Relaxed structures from a DFT study of the ligand transfer F* + MoO2Cl2 → Cl* + MoO2FCl, which hands Cl to a top Zn atom (originally bonded to 4 F and 1 O) on fluorinated wurtzite ZnO(10-10), with 11.9 F per nm²

They can include metastable forms and reference structures, such as a clean host or a free molecule. Learned potentials proposed many of the starting structures, and made any amorphous part.

A slab (Cl2F32MoO50Zn64), relaxed in r2SCAN+rVV10 with the first 72 atoms held:
149
Lattice="12.232 0 0 -5.4269 10.9622 0 0 0 30" pbc="T T F"
F 7.604 2.604 6
F 3.189 5.344 6
F -1.225 8.085 6
F 6.592 10.825 6
F 5.708 0.108 6.566
F 1.293 2.848 6.566
F 9.11 5.589 6.566
F 4.696 8.329 6.566
Zn 0.763 1.065 7.164
Zn 8.58 3.806 7.164
Zn 4.166 6.546 7.164
Zn -0.249 9.287 7.164
Zn 6.806 1.475 7.353
Zn 2.391 4.216 7.353
Zn -2.023 6.957 7.353
Zn 5.794 9.697 7.353
O 2.419 0.333 7.753
O 10.237 3.073 7.753
O 5.822 5.814 7.753
O 1.407 8.554 7.753
F 8.484 0.379 7.923
F 4.069 3.119 7.923
F -0.345 5.86 7.923
F 7.472 8.6 7.923
O 11.643 0.29 8.563
Zn 10.093 1.431 8.645
O 7.228 3.031 8.563
Zn 5.678 4.171 8.645
O 2.813 5.771 8.563
Zn 1.264 6.912 8.645
O -1.601 8.512 8.563
Zn -3.151 9.652 8.645
Zn 3.641 1.34 8.679
Zn -0.774 4.081 8.679
Zn 7.043 6.822 8.679
Zn 2.629 9.562 8.679
F 5.519 0.695 8.988
F 1.105 3.436 8.988
F 8.922 6.176 8.988
F 4.507 8.917 8.988
Zn 12.2 0.006 10.413
Zn 7.785 2.747 10.413
Zn 3.371 5.487 10.413
Zn -1.044 8.228 10.413
O 9.46 1.704 10.505
O 5.045 4.444 10.505
O 0.63 7.185 10.505
O -3.784 9.925 10.505
O 3.331 1.725 10.573
O -1.083 4.466 10.573
O 6.734 7.206 10.573
O 2.319 9.947 10.573
Zn 6.114 0.017 10.766
Zn 1.699 2.757 10.766
Zn -2.716 5.498 10.766
Zn 5.102 8.238 10.766
Zn 9.171 0.023 11.44
Zn 10.832 2.724 11.447
Zn 4.756 2.763 11.44
Zn 0.342 5.504 11.44
Zn 6.417 5.465 11.447
Zn -4.073 8.244 11.44
Zn 2.002 8.205 11.447
Zn -2.412 10.946 11.447
O 0.27 1.677 11.48
O 6.446 1.766 11.519
O 8.087 4.417 11.48
O 2.031 4.507 11.519
O -2.384 7.247 11.519
O 3.673 7.158 11.48
O -0.742 9.898 11.48
O 5.433 9.988 11.519
O 2.48 0.297 13.346
O 8.618 0.357 13.294
O 4.236 3.136 13.321
Zn 8.639 4.027 13.331
O -0.168 5.816 13.335
O 5.881 5.792 13.323
Zn 4.198 6.831 13.347
O 1.466 8.507 13.308
O 7.636 8.592 13.315
Zn -0.176 9.582 13.333
Zn 0.824 1.361 13.351
Zn 6.986 1.44 13.382
O 10.328 3.006 13.354
Zn 2.553 4.163 13.392
Zn -1.811 6.904 13.37
Zn 5.968 9.627 13.365
Zn 7.35 6.827 14.034
Zn 3.896 1.388 14.077
Zn -0.447 4.058 14.109
Zn 2.857 9.605 14.115
O 5.551 0.372 14.208
O 8.985 5.782 14.16
O 4.527 8.588 14.204
O 11.687 0.354 14.298
O 1.206 3.037 14.342
O 2.842 5.839 14.325
O -1.567 8.612 14.264
Zn 9.974 1.325 14.401
O 7.256 3.11 14.363
Zn 5.573 4.139 14.394
Zn 1.153 6.872 14.417
Zn -3.26 9.586 14.409
F 6.651 7.321 15.844
F 3.42 1.931 15.942
F -1.029 4.542 15.935
F 1.974 9.834 15.87
Zn 9.429 5.434 16.017
Zn 0.032 0.013 16.103
Zn 5.797 0.039 16.108
O 9.242 1.372 16.147
Zn 4.816 8.221 16.092
Zn -0.985 8.45 16.147
Zn 7.902 2.691 16.197
O 5.056 4.546 16.247
Zn 3.427 5.63 16.207
O 0.544 7.319 16.202
Zn 1.629 2.822 16.277
O -3.907 9.79 16.256
F -2.657 7.319 16.443
F 1.602 4.766 16.678
F 6.16 1.822 16.86
F 5.335 9.931 16.854
O 0.321 1.657 17.092
O 8.251 4.392 17.075
O 3.583 7.277 17.06
O -0.902 10.085 17.092
Zn 7.952 8.171 17.36
Zn 4.678 3.04 17.504
Zn 6.489 5.215 17.505
Zn 0.09 5.909 17.498
Zn 1.979 8.196 17.532
Zn 9.172 0.374 17.766
Zn -2.604 10.368 17.765
F -1.684 5.531 18.171
F 6.918 6.88 18.311
F 2.64 9.894 18.327
Zn 9.591 3.773 18.385
Cl 2.764 2.934 18.625
F 8.656 2.125 18.705
F -3.052 8.727 18.719
F 1.472 0.247 18.841
F 5.876 3.895 18.767
F 1.057 6.981 18.768
Mo -0.074 1.601 18.945
O -0.867 3.157 18.946
O 10.86 0.495 18.988
Cl 0.659 1.727 21.094

A slab (ClF31O48Zn64), relaxed in r2SCAN+rVV10 with the first 72 atoms held:
144
Lattice="12.232 0 0 -5.4269 10.9622 0 0 0 30" pbc="T T F"
F 7.604 2.604 6
F 3.189 5.344 6
F -1.225 8.085 6
F 6.592 10.825 6
F 5.708 0.108 6.566
F 1.293 2.848 6.566
F 9.11 5.589 6.566
F 4.696 8.329 6.566
Zn 0.763 1.065 7.164
Zn 8.58 3.806 7.164
Zn 4.166 6.546 7.164
Zn -0.249 9.287 7.164
Zn 6.806 1.475 7.353
Zn 2.391 4.216 7.353
Zn -2.023 6.957 7.353
Zn 5.794 9.697 7.353
O 2.419 0.333 7.753
O 10.237 3.073 7.753
O 5.822 5.814 7.753
O 1.407 8.554 7.753
F 8.484 0.379 7.923
F 4.069 3.119 7.923
F -0.345 5.86 7.923
F 7.472 8.6 7.923
O 11.643 0.29 8.563
Zn 10.093 1.431 8.645
O 7.228 3.031 8.563
Zn 5.678 4.171 8.645
O 2.813 5.771 8.563
Zn 1.264 6.912 8.645
O -1.601 8.512 8.563
Zn -3.151 9.652 8.645
Zn 3.641 1.34 8.679
Zn -0.774 4.081 8.679
Zn 7.043 6.822 8.679
Zn 2.629 9.562 8.679
F 5.519 0.695 8.988
F 1.105 3.436 8.988
F 8.922 6.176 8.988
F 4.507 8.917 8.988
Zn 12.2 0.006 10.413
Zn 7.785 2.747 10.413
Zn 3.371 5.487 10.413
Zn -1.044 8.228 10.413
O 9.46 1.704 10.505
O 5.045 4.444 10.505
O 0.63 7.185 10.505
O -3.784 9.925 10.505
O 3.331 1.725 10.573
O -1.083 4.466 10.573
O 6.734 7.206 10.573
O 2.319 9.947 10.573
Zn 6.114 0.017 10.766
Zn 1.699 2.757 10.766
Zn -2.716 5.498 10.766
Zn 5.102 8.238 10.766
Zn 9.171 0.023 11.44
Zn 10.832 2.724 11.447
Zn 4.756 2.763 11.44
Zn 0.342 5.504 11.44
Zn 6.417 5.465 11.447
Zn -4.073 8.244 11.44
Zn 2.002 8.205 11.447
Zn -2.412 10.946 11.447
O 0.27 1.677 11.48
O 6.446 1.766 11.519
O 8.087 4.417 11.48
O 2.031 4.507 11.519
O -2.384 7.247 11.519
O 3.673 7.158 11.48
O -0.742 9.898 11.48
O 5.433 9.988 11.519
O 2.482 0.291 13.344
O 8.664 0.39 13.306
Zn 0.798 1.325 13.347
O 10.298 3.038 13.342
O 4.249 3.13 13.307
Zn 8.611 4.068 13.348
O 5.884 5.776 13.342
O -0.162 5.873 13.306
Zn 4.199 6.807 13.347
O 1.469 8.516 13.34
O 7.657 8.611 13.31
Zn -0.215 9.548 13.348
Zn 6.986 1.41 13.375
Zn 2.571 4.15 13.376
Zn -1.842 6.891 13.377
Zn 5.978 9.629 13.374
Zn -0.499 4.121 14.046
Zn 2.904 9.598 14.046
Zn 3.913 1.379 14.05
Zn 7.317 6.859 14.051
O 5.55 0.342 14.208
O 1.134 3.08 14.211
O 8.954 5.821 14.211
O 4.541 8.561 14.209
O 11.678 0.332 14.335
O 7.257 3.076 14.335
O 2.846 5.815 14.334
O -1.559 8.551 14.345
Zn 10 1.366 14.415
Zn 5.579 4.111 14.425
Zn 1.169 6.852 14.424
Zn -3.238 9.584 14.427
F 3.317 2.055 15.829
F -1.085 4.824 15.821
F 6.719 7.527 15.831
F 2.301 10.258 15.823
Zn 1.433 2.702 16.107
Zn 9.251 5.444 16.109
Zn 4.84 8.187 16.105
Zn 0.427 10.93 16.103
Zn 0.085 0.05 16.187
Zn 7.893 2.8 16.19
Zn 3.464 5.545 16.194
Zn -0.918 8.273 16.202
O 9.436 1.651 16.26
O 5.012 4.401 16.269
O 0.632 7.129 16.28
O -3.799 9.867 16.275
F 6.273 1.745 16.879
F 1.84 4.485 16.882
F -2.542 7.214 16.882
F 5.272 9.959 16.88
O 0.227 1.701 17.062
O 8.028 4.456 17.054
O 3.616 7.203 17.059
O -0.779 9.932 17.06
Zn 9.028 0.103 17.461
Zn 4.602 2.838 17.47
Zn 0.157 5.569 17.467
Zn 8.021 8.308 17.476
Zn 10.795 2.409 17.656
Zn 6.373 5.176 17.657
Zn 1.977 7.936 17.681
Zn -2.435 10.644 17.665
F -0.963 4.191 18.234
F 3.51 1.469 18.258
F 6.912 6.953 18.261
F 2.508 9.727 18.26
F 9.819 1.222 18.827
F 5.401 3.97 18.823
F -3.376 9.414 18.827
Cl 0.816 6.806 19.284

A slab (Cl2F32MoO50Zn64), relaxed in r2SCAN+rVV10 with the first 72 atoms held:
149
Lattice="12.232 0 0 -5.4269 10.9622 0 0 0 30" pbc="T T F"
F 7.604 2.604 6
F 3.189 5.344 6
F -1.225 8.085 6
F 6.592 10.825 6
F 5.708 0.108 6.566
F 1.293 2.848 6.566
F 9.11 5.589 6.566
F 4.696 8.329 6.566
Zn 0.763 1.065 7.164
Zn 8.58 3.806 7.164
Zn 4.166 6.546 7.164
Zn -0.249 9.287 7.164
Zn 6.806 1.475 7.353
Zn 2.391 4.216 7.353
Zn -2.023 6.957 7.353
Zn 5.794 9.697 7.353
O 2.419 0.333 7.753
O 10.237 3.073 7.753
O 5.822 5.814 7.753
O 1.407 8.554 7.753
F 8.484 0.379 7.923
F 4.069 3.119 7.923
F -0.345 5.86 7.923
F 7.472 8.6 7.923
O 11.643 0.29 8.563
Zn 10.093 1.431 8.645
O 7.228 3.031 8.563
Zn 5.678 4.171 8.645
O 2.813 5.771 8.563
Zn 1.264 6.912 8.645
O -1.601 8.512 8.563
Zn -3.151 9.652 8.645
Zn 3.641 1.34 8.679
Zn -0.774 4.081 8.679
Zn 7.043 6.822 8.679
Zn 2.629 9.562 8.679
F 5.519 0.695 8.988
F 1.105 3.436 8.988
F 8.922 6.176 8.988
F 4.507 8.917 8.988
Zn 12.2 0.006 10.413
Zn 7.785 2.747 10.413
Zn 3.371 5.487 10.413
Zn -1.044 8.228 10.413
O 9.46 1.704 10.505
O 5.045 4.444 10.505
O 0.63 7.185 10.505
O -3.784 9.925 10.505
O 3.331 1.725 10.573
O -1.083 4.466 10.573
O 6.734 7.206 10.573
O 2.319 9.947 10.573
Zn 6.114 0.017 10.766
Zn 1.699 2.757 10.766
Zn -2.716 5.498 10.766
Zn 5.102 8.238 10.766
Zn 9.171 0.023 11.44
Zn 10.832 2.724 11.447
Zn 4.756 2.763 11.44
Zn 0.342 5.504 11.44
Zn 6.417 5.465 11.447
Zn -4.073 8.244 11.44
Zn 2.002 8.205 11.447
Zn -2.412 10.946 11.447
O 0.27 1.677 11.48
O 6.446 1.766 11.519
O 8.087 4.417 11.48
O 2.031 4.507 11.519
O -2.384 7.247 11.519
O 3.673 7.158 11.48
O -0.742 9.898 11.48
O 5.433 9.988 11.519
O 2.493 0.29 13.345
O 8.655 0.382 13.313
Zn 0.795 1.294 13.331
O 10.298 3.028 13.344
O 4.257 3.134 13.319
Zn 8.61 4.059 13.349
O 5.894 5.766 13.349
O -0.144 5.874 13.321
Zn 4.212 6.801 13.342
O 1.466 8.515 13.349
O 7.658 8.613 13.307
Zn -0.208 9.564 13.349
Zn 6.978 1.409 13.378
Zn 2.574 4.153 13.377
Zn -1.821 6.893 13.364
Zn 5.981 9.634 13.368
Zn -0.482 4.106 14.029
Zn 7.338 6.848 14.027
Zn 3.9 1.397 14.085
Zn 2.904 9.593 14.059
O 5.541 0.349 14.226
O 1.137 3.045 14.155
O 8.977 5.821 14.184
O 4.549 8.564 14.186
O 11.673 0.329 14.346
O 7.26 3.07 14.336
O 2.862 5.821 14.323
O -1.568 8.562 14.324
Zn 9.991 1.364 14.423
Zn 1.19 6.848 14.441
Zn -3.248 9.594 14.422
Zn 5.583 4.105 14.459
F -1.073 4.769 15.817
F 6.78 7.527 15.818
F 3.286 2.039 15.872
F 2.278 10.202 15.862
Zn 5.828 0.017 16.128
Zn 1.405 2.664 16.057
Zn 9.291 5.453 16.075
Zn 4.903 8.159 16.061
Zn 0.08 0.051 16.199
Zn 7.866 2.787 16.205
Zn 3.464 5.483 16.204
Zn -0.959 8.331 16.171
O 9.403 1.613 16.272
O 5.044 4.398 16.315
O 0.608 7.207 16.313
O -3.785 9.891 16.279
F 1.638 4.574 16.481
F 6.255 1.764 16.901
F -2.538 7.231 16.864
F 5.277 9.933 16.872
O 8.066 4.466 16.999
O 3.649 7.188 16.969
O 0.194 1.717 17.062
O -0.761 9.937 17.097
Zn 0.191 5.62 17.4
Zn 9.005 0.037 17.451
Zn 2.025 7.964 17.549
Zn 8.032 8.324 17.471
Zn 6.437 5.197 17.628
Zn 10.741 2.363 17.656
Zn 4.571 2.932 17.659
Zn -2.424 10.658 17.681
F 3.571 1.423 18.332
F 6.909 6.983 18.259
F 2.495 9.664 18.314
O 3.109 4.26 18.555
Cl -1.185 4.399 18.695
F 9.854 1.092 18.824
F 1.445 6.442 18.774
F -3.377 9.421 18.834
F 5.764 3.891 18.879
Mo 2.88 5.033 20.082
Cl 3.994 6.981 20.243
F 1.19 4.854 20.779
O 3.731 4.082 21.149

A slab (Cl2F32MoO50Zn64), relaxed in r2SCAN+rVV10 with the first 72 atoms held:
149
Lattice="12.232 0 0 -5.4269 10.9622 0 0 0 30" pbc="T T F"
F 7.604 2.604 6
F 3.189 5.344 6
F -1.225 8.085 6
F 6.592 10.825 6
F 5.708 0.108 6.566
F 1.293 2.848 6.566
F 9.11 5.589 6.566
F 4.696 8.329 6.566
Zn 0.763 1.065 7.164
Zn 8.58 3.806 7.164
Zn 4.166 6.546 7.164
Zn -0.249 9.287 7.164
Zn 6.806 1.475 7.353
Zn 2.391 4.216 7.353
Zn -2.023 6.957 7.353
Zn 5.794 9.697 7.353
O 2.419 0.333 7.753
O 10.237 3.073 7.753
O 5.822 5.814 7.753
O 1.407 8.554 7.753
F 8.484 0.379 7.923
F 4.069 3.119 7.923
F -0.345 5.86 7.923
F 7.472 8.6 7.923
O 11.643 0.29 8.563
Zn 10.093 1.431 8.645
O 7.228 3.031 8.563
Zn 5.678 4.171 8.645
O 2.813 5.771 8.563
Zn 1.264 6.912 8.645
O -1.601 8.512 8.563
Zn -3.151 9.652 8.645
Zn 3.641 1.34 8.679
Zn -0.774 4.081 8.679
Zn 7.043 6.822 8.679
Zn 2.629 9.562 8.679
F 5.519 0.695 8.988
F 1.105 3.436 8.988
F 8.922 6.176 8.988
F 4.507 8.917 8.988
Zn 12.2 0.006 10.413
Zn 7.785 2.747 10.413
Zn 3.371 5.487 10.413
Zn -1.044 8.228 10.413
O 9.46 1.704 10.505
O 5.045 4.444 10.505
O 0.63 7.185 10.505
O -3.784 9.925 10.505
O 3.331 1.725 10.573
O -1.083 4.466 10.573
O 6.734 7.206 10.573
O 2.319 9.947 10.573
Zn 6.114 0.017 10.766
Zn 1.699 2.757 10.766
Zn -2.716 5.498 10.766
Zn 5.102 8.238 10.766
Zn 9.171 0.023 11.44
Zn 10.832 2.724 11.447
Zn 4.756 2.763 11.44
Zn 0.342 5.504 11.44
Zn 6.417 5.465 11.447
Zn -4.073 8.244 11.44
Zn 2.002 8.205 11.447
Zn -2.412 10.946 11.447
O 0.27 1.677 11.48
O 6.446 1.766 11.519
O 8.087 4.417 11.48
O 2.031 4.507 11.519
O -2.384 7.247 11.519
O 3.673 7.158 11.48
O -0.742 9.898 11.48
O 5.433 9.988 11.519
O 8.682 0.399 13.315
Zn 0.803 1.302 13.342
O 10.309 3.022 13.341
O 4.237 3.104 13.323
Zn 8.607 4.031 13.334
O 5.878 5.758 13.34
O -0.156 5.877 13.303
Zn 4.234 6.848 13.34
O 1.47 8.536 13.336
O 7.632 8.618 13.306
Zn -0.223 9.551 13.344
O 2.477 0.269 13.351
Zn 6.98 1.394 13.375
Zn 2.585 4.166 13.369
Zn -1.847 6.875 13.375
Zn 5.981 9.679 13.398
Zn -0.468 4.109 14.007
Zn 7.319 6.851 14.015
Zn 3.895 1.363 14.082
Zn 2.897 9.608 14.062
O 5.545 0.335 14.219
O 1.157 3.05 14.189
O 8.937 5.794 14.162
O 4.551 8.598 14.22
O 7.242 3.064 14.333
O 2.871 5.851 14.274
O -1.605 8.569 14.292
O 11.727 0.353 14.444
Zn 10.022 1.364 14.43
Zn 5.561 4.102 14.44
Zn 1.187 6.857 14.414
Zn -3.287 9.584 14.459
F -1.131 4.772 15.748
F 6.702 7.459 15.809
F 2.316 10.33 15.831
F 3.296 1.864 15.927
Zn 9.201 5.337 16.044
Zn 1.476 2.798 16.084
Zn 4.862 8.218 16.119
Zn -0.982 8.284 16.123
Zn 0.403 10.943 16.118
Zn 7.843 2.752 16.188
Zn 3.445 5.584 16.158
O 0.601 7.22 16.234
Zn 0.169 0.1 16.323
O 9.456 1.681 16.277
O 4.925 4.365 16.273
O -3.828 9.777 16.335
F 1.587 4.745 16.415
F -2.541 7.114 16.705
F 6.212 1.758 16.882
F 5.313 9.988 16.908
O 7.979 4.414 17.047
O 3.581 7.246 17.008
O -0.72 9.868 17.086
O 0.287 1.822 17.211
Zn 0.043 5.662 17.375
Zn 8.005 8.133 17.422
Zn 9.045 0.098 17.461
Zn 4.486 2.818 17.537
Zn 6.31 5.112 17.642
Zn 1.931 7.971 17.63
Zn 10.719 2.498 17.662
Zn -2.363 10.308 17.853
O 2.391 3.129 18.123
F -1.138 4.323 18.152
F 6.773 6.902 18.24
F 2.508 9.733 18.26
F 3.804 1.223 18.573
O 1.544 0.258 18.814
F 9.87 1.198 18.822
F -3.015 8.717 18.787
F 5.39 3.919 18.851
Mo 1.662 1.937 19.168
Cl 0.877 6.709 19.23
F 0.03 2.512 19.784
Cl 2.6 2.174 21.176

A slab (ClF31O48Zn64), relaxed in r2SCAN+rVV10 with the first 72 atoms held:
144
Lattice="12.232 0 0 -5.4269 10.9622 0 0 0 30" pbc="T T F"
F 7.604 2.604 6
F 3.189 5.344 6
F -1.225 8.085 6
F 6.592 10.825 6
F 5.708 0.108 6.566
F 1.293 2.848 6.566
F 9.11 5.589 6.566
F 4.696 8.329 6.566
Zn 0.763 1.065 7.164
Zn 8.58 3.806 7.164
Zn 4.166 6.546 7.164
Zn -0.249 9.287 7.164
Zn 6.806 1.475 7.353
Zn 2.391 4.216 7.353
Zn -2.023 6.957 7.353
Zn 5.794 9.697 7.353
O 2.419 0.333 7.753
O 10.237 3.073 7.753
O 5.822 5.814 7.753
O 1.407 8.554 7.753
F 8.484 0.379 7.923
F 4.069 3.119 7.923
F -0.345 5.86 7.923
F 7.472 8.6 7.923
O 11.643 0.29 8.563
Zn 10.093 1.431 8.645
O 7.228 3.031 8.563
Zn 5.678 4.171 8.645
O 2.813 5.771 8.563
Zn 1.264 6.912 8.645
O -1.601 8.512 8.563
Zn -3.151 9.652 8.645
Zn 3.641 1.34 8.679
Zn -0.774 4.081 8.679
Zn 7.043 6.822 8.679
Zn 2.629 9.562 8.679
F 5.519 0.695 8.988
F 1.105 3.436 8.988
F 8.922 6.176 8.988
F 4.507 8.917 8.988
Zn 12.2 0.006 10.413
Zn 7.785 2.747 10.413
Zn 3.371 5.487 10.413
Zn -1.044 8.228 10.413
O 9.46 1.704 10.505
O 5.045 4.444 10.505
O 0.63 7.185 10.505
O -3.784 9.925 10.505
O 3.331 1.725 10.573
O -1.083 4.466 10.573
O 6.734 7.206 10.573
O 2.319 9.947 10.573
Zn 6.114 0.017 10.766
Zn 1.699 2.757 10.766
Zn -2.716 5.498 10.766
Zn 5.102 8.238 10.766
Zn 9.171 0.023 11.44
Zn 10.832 2.724 11.447
Zn 4.756 2.763 11.44
Zn 0.342 5.504 11.44
Zn 6.417 5.465 11.447
Zn -4.073 8.244 11.44
Zn 2.002 8.205 11.447
Zn -2.412 10.946 11.447
O 0.27 1.677 11.48
O 6.446 1.766 11.519
O 8.087 4.417 11.48
O 2.031 4.507 11.519
O -2.384 7.247 11.519
O 3.673 7.158 11.48
O -0.742 9.898 11.48
O 5.433 9.988 11.519
O 2.48 0.295 13.34
O 8.663 0.386 13.31
Zn 0.796 1.328 13.347
O 10.298 3.032 13.344
O 4.249 3.13 13.308
O 5.893 5.775 13.346
O -0.163 5.872 13.31
Zn 4.206 6.802 13.344
O 1.467 8.519 13.339
O 7.657 8.602 13.309
Zn -0.215 9.552 13.347
Zn 6.985 1.406 13.374
Zn 8.614 4.069 13.351
Zn 2.572 4.151 13.374
Zn -1.841 6.892 13.376
Zn 5.984 9.629 13.372
Zn 2.907 9.594 14.044
Zn 3.909 1.381 14.055
Zn -0.504 4.121 14.051
Zn 7.341 6.844 14.055
O 5.547 0.343 14.213
O 1.135 3.083 14.206
O 8.978 5.811 14.228
O 4.544 8.56 14.197
O 11.675 0.335 14.333
O 7.258 3.071 14.328
O 2.843 5.819 14.331
O -1.566 8.559 14.336
Zn 9.996 1.367 14.423
Zn 5.584 4.107 14.425
Zn 1.167 6.855 14.42
Zn -3.246 9.591 14.421
F 3.295 2.036 15.833
F 6.744 7.535 15.824
F 2.296 10.234 15.832
F -1.053 4.763 15.856
Zn 1.421 2.718 16.102
Zn 9.299 5.437 16.138
Zn 4.866 8.178 16.085
Zn 0.42 10.93 16.107
Zn 0.081 0.062 16.188
Zn 7.886 2.804 16.187
Zn 3.469 5.544 16.186
Zn -0.935 8.297 16.191
O 9.416 1.638 16.272
O 5.001 4.387 16.265
O 0.625 7.167 16.272
O -3.802 9.885 16.268
F 6.273 1.74 16.883
F 1.841 4.496 16.883
F -2.55 7.236 16.876
F 5.27 9.956 16.86
O 7.991 4.481 17.003
O 3.652 7.198 17.048
O 0.202 1.724 17.052
O -0.791 9.944 17.07
Zn 9.007 0.063 17.449
Zn 4.605 2.838 17.478
Zn 0.233 5.647 17.501
Zn 8.011 8.323 17.472
Zn 6.358 5.196 17.649
Zn 2.008 7.949 17.641
Zn 10.764 2.37 17.676
Zn -2.449 10.665 17.662
F 3.502 1.484 18.268
F 6.897 6.971 18.259
F 2.466 9.715 18.28
Cl -1.217 4.395 18.715
F 9.86 1.103 18.828
F 5.421 3.97 18.82
F 1.128 6.727 18.839
F -3.425 9.458 18.822
